{"compound": "m-ZrO2 (space group P21/c) with substitutional Ta at 6.25% of cation sites and N at 3.12% of anion sites", "system": "fully relaxed, single Zr30Ta2O62N2 SQS", "method": "DFT (LDA)", "remark": "not checked against measurements", "shortest edge of the pseudocubic cell [Å]": 5.079, "middle edge of the pseudocubic cell [Å]": 5.165, "longest edge of the pseudocubic cell [Å]": 5.246}